First-principles data

Formula & Space group & Functional & Remark & Result \\
\hline
NaBaSeF & P4/nmm & r2SCAN+D3(BJ)-ATM & - & harmonic mean of the directional hole effective masses 1.027 mₑ \\
Ca4AsSbO & No. 107 & r²SCAN & - & harmonic mean of the directional hole effective masses 0.340 mₑ \\
Fr2Se2S & Cmc21 & rMS-RPBEl & doubtful: it relaxed to a cell whose proportions differ from the given one's by over 8% & harmonic mean of the directional hole effective masses 4.998 mₑ; energy of mixing ΔE_mix (reference states: Fr2Se3 and Fr2S3, both in space group Cmc21) 19.78 meV/atom \\
AgHgPO4 & No. 7 & PBEsol & doubtful: two programs disagree under PBEsol & harmonic mean of the directional hole effective masses 2.583 mₑ \\
YInGaAlP4 & No. 6 & optPBE-vdW & - & harmonic mean of the directional hole effective masses 0.860 mₑ \\
sodium bismuth titanate & No. 44 & r²SCAN & - & harmonic mean of the directional hole effective masses 1.398 mₑ \\
GaAsO3 & R3m & r²SCAN & - & harmonic mean of the directional hole effective masses 1.617 mₑ \\
KCaAs & P4/nmm & r²SCAN & doubtful & harmonic mean of the directional hole effective masses 2.329 mₑ \\
Ba2MgB2S6 & No. 12 & r²SCAN & - & harmonic mean of the directional hole effective masses 0.757 mₑ \\
strontium hexafluoroplumbate & No. 225 & r2SCAN+SOC & doubtful & harmonic mean of the directional hole effective masses 5.990 mₑ \\
PbZn3Te4 & R3m & LDA & - & harmonic mean of the directional hole effective masses 0.377 mₑ \\
Cs3KPt2H4 & No. 115 & r²SCAN & - & harmonic mean of the directional hole effective masses 4.699 mₑ \\
RbCsS & No. 129 & r²SCAN & doubtful & harmonic mean of the directional hole effective masses 2.262 mₑ \\
AgCu3O2 & P2 & PBEsol & - & harmonic mean of the directional hole effective masses 0.332 mₑ \\
BeMg3Se4 & No. 160 & PBEsol & - & harmonic mean of the directional hole effective masses 0.478 mₑ \\
MgSn2S2Se & I4/mmm & LDA & - & harmonic mean of the directional hole effective masses 0.165 mₑ; median optical transition energy E_med 2.681 eV \\
Pb5S4Se & R-3m & N12 & doubtful & harmonic mean of the directional hole effective masses 0.149 mₑ \\
Be2CuInS4 & No. 121 & PBEsol+D3 & - & harmonic mean of the directional hole effective masses 0.516 mₑ \\
La2TaNbS8 & No. 5 & MS1 & - & harmonic mean of the directional hole effective masses 0.495 mₑ \\
Ga2Te5 & Cmc21 & LDA & - & harmonic mean of the directional hole effective masses 0.646 mₑ \\
HfSn2S5Se & P3m1 & LDA & - & harmonic mean of the directional hole effective masses 0.301 mₑ \\
LaAgW2O8 & I-4 & PBEsol & doubtful & harmonic mean of the directional hole effective masses 5.572 mₑ \\
Ba2TlNbO6 & I4/m & rVV10 & doubtful & harmonic mean of the directional hole effective masses 0.990 mₑ \\
KGaSnS4 & No. 82 & PBEsol & - & harmonic mean of the directional hole effective masses 1.210 mₑ; G_VRH 9.87 GPa; VRH Young's modulus 25.23 GPa; elastic stiffness c11 42.95 GPa; elastic stiffness c12 10.36 GPa \\